bare Ru(0001), (cyclopentadienyl)tris(dimethylamido)hafnium adsorbed on a full inhibitor layer of butylphosphonic acid (bound by BuPO3H2 → PC4H10O3* + ½ H2; 5.7 per nm²), 1.57 nm² cell
functional: r2SCAN+rVV10
remark: the reference layer relaxed to a lower form
shortest H···H distance between the molecule and an inhibitor: 2.28 Å
h(Hf) of the precursor above the uppermost heavy atom of the unperturbed layer: 2.9 Å
net molecular charge in the adsorbed state (Bader partitioning): 0.01 e

clean tungsten (110) surface, (cyclopentadienyl)tris(dimethylamido)hafnium adsorbed on a full inhibitor layer of N,N-dimethylaniline (bound by PhNMe2 → C8H10N* + ½ H2; 2.0 per nm²), 1.48 nm² surface unit cell
functional: r2SCAN+rVV10
shortest H···H distance between the molecule and an inhibitor: 2.13 Å
h(Hf) of the precursor above the uppermost heavy atom of the unperturbed layer: 3.3 Å
net molecular charge in the adsorbed state (Bader partitioning): -0.01 e

clean copper (110) surface, tetrakis(dimethylamido)hafnium adsorbed on a full inhibitor layer of butanethiol (bound by BuSH → C4H9S* + ½ H2; 5.6 per nm²), less one molecule per cell,, 1.08 nm² surface unit cell
functional: r2SCAN+rVV10
shortest H···H distance between the molecule and an inhibitor: 2.28 Å
h(Hf) of the precursor above the uppermost heavy atom of the unperturbed layer: 2.3 Å
net molecular charge in the adsorbed state (Bader partitioning): 0.01 e

amorphous SiO2 with 4.1 OH per nm², (cyclopentadienyl)tris(dimethylamido)hafnium adsorbed on a full inhibitor layer of butanoic acid (bound by nPrCOOH + OH* → C4H7O2* + H2O; 3.4 per nm²), 1.45 nm² cell
functional: r2SCAN+rVV10
remark: one patch of a glass that a learned potential made; the slab has a lower form
shortest H···H distance between the molecule and an inhibitor: 2.05 Å
h(Hf) of the precursor above the uppermost heavy atom of the unperturbed layer: 0.1 Å
net molecular charge in the adsorbed state (Bader partitioning): 0.02 e

clean TiN(100), tricarbonyl(trimethylenemethane)ruthenium adsorbed on a full inhibitor layer of N,N-dimethylaniline (bound by PhNMe2 → C8H10N* + ½ H2; 2.2 per nm²), 1.78 nm² surface unit cell
functional: r2SCAN+rVV10
remark: its electronic state is in doubt
shortest H···H distance between the molecule and an inhibitor: 2.21 Å
h(Ru) of the precursor above the uppermost heavy atom of the unperturbed layer: 2.5 Å
net molecular charge in the adsorbed state (Bader partitioning): -0.02 e

clean molybdenum (110) surface, bis(tert-butylimido)bis(dimethylamido)molybdenum adsorbed on a full inhibitor layer of ethanol (bound by EtOH → C2H5O* + ½ H2; 5.9 per nm²), 1.54 nm² surface unit cell
functional: r2SCAN+rVV10
shortest H···H distance between the molecule and an inhibitor: 2.25 Å
h(Mo) of the precursor above the uppermost heavy atom of the unperturbed layer: 4.0 Å
net molecular charge in the adsorbed state (Bader partitioning): 0.02 e

amorphous HfO$_2$ with 6.7 OH/nm², bis(cyclopentadienyl)dimethylhafnium adsorbed on a full inhibitor layer of (dimethylamino)trimethylsilane (bound by SiMe3(NMe2) + H* → SiC3H9* + C2H7N; 2.5 per nm²), 1.19 nm² surface unit cell
functional: r2SCAN+rVV10
remark: one patch of a glass that a learned potential made
shortest H···H distance between the molecule and an inhibitor: 2.20 Å
h(Hf) of the precursor above the uppermost heavy atom of the unperturbed layer: 0.9 Å
net molecular charge in the adsorbed state (Bader partitioning): 0.00 e